Calculations on the ordered BeGe$_{0.4}$Si$_{0.6}$N$_{2}$(011) surface (C222) with r2SCAN meta-GGA yield a surface energy of 2.54 J/m2.
Calculations on Sr2Ca3V3O13 (P1) with r2SCAN+U yield a theoretical least direct gap of 2.64 eV.
With HSE06 hybrid DFT, we obtain for TbBi$_{2}$O$_{4}$Cl (P4/mmm) (remark: 4f levels left out) a theoretical band gap of 2.40 eV.
With r2SCAN+rVV10, we obtain for BaCHF$_{2}$ (P-1) (remark: no self-trapped carrier was found) a hole self-trapping energy of 0.00 eV.